Simulation summary

r2SCAN+rVV10 gives EuBr2 (europium(II) bromide) (space group P-3m1) a saturation magnetisation μ_0M_s of 0.77 T.